Computed values

A mercury atom occupying a silicon lattice site in β-silicon nitride (-1 charge state, S = 1/2, symmetry close to Cs) was studied in r²SCAN on HSE06 geometries, where its spin population summed over all Hg atoms equals 0.15 electrons, its spin population summed over all N atoms equals 0.83 electrons and its spin population summed over all Si atoms equals 0.02 electrons.

Within DD-PBE0 on HSE06 geometries, a mercury atom occupying a zirconium lattice site in m-zirconia (charge state -1, total spin 1/2, approximate point group C1) (remark: this charge is never the stable one) is found to have a spin population summed over all Hg atoms of 0.20 electrons, a spin population summed over all O atoms of 0.82 electrons and a spin population summed over all Zr atoms of -0.01 electrons.